{"formula": "Pb2SeTe", "sg": "Pmmn", "case": "(100) facet, 8.8 Å slab", "xc": "HSE06", "E_vac − E_CBM [eV]": 3.59}
{"formula": "Ba4Mg4Al3Ga intermetallic", "sg": "I4mm", "xc": "r2SCAN", "formation energy from the elements [eV atom⁻¹]": -0.23}
{"formula": "Ag8InGa2 intermetallic", "sg": "Cm", "xc": "MACE-MPA-0 (machine-learned potential)", "polycrystalline shear modulus in the Voigt-Reuss-Hill approximation [GPa]": 15.80, "E_Hill [GPa]": 44.17, "ω_max(Γ) of the simulation cell [cm-1]": 137.6, "alloy formation enthalpy from the C2/m parent compounds Ag8In3 and Ag8Ga3 [meV/atom]": 2.212, "Hill-averaged Poisson ratio": 0.397, "aggregate compressional wave velocity VP [km/s]": 3.156}
{"formula": "Ru5Ni2 intermetallic", "sg": "R-3m", "case": "(0001) facet, 14.8 Å slab", "xc": "r2SCAN", "E_surf [J/m2]": 2.78}
{"formula": "PtPdTe4 (platinum palladium telluride)", "sg": "C2/m", "case": "(110) facet, 11.9 Å slab", "xc": "PBEsol", "workfunction [eV]": 4.78}
{"formula": "Cd2Zn3SSe4", "sg": "R3m", "case": "Ga_Cd center (next to 3 S and 1 Se), 1 of 8 replaced", "xc": "PBEsol", "remark": "doubtful", "energy of substitution [eV]": 0.89}
{"formula": "RhSi2 (rhodium silicide)", "sg": "C2/m", "xc": "HSE06", "D(E) averaged from about 0.4 eV below to about 0.4 eV above EF [states/eV per atom]": 0.194}
{"formula": "HfTiNbSn intermetallic", "case": "(110)-oriented film, ca. 12 Å thick, outermost tin exchanged for indium", "xc": "PBEsol", "workfunction [eV]": 4.48}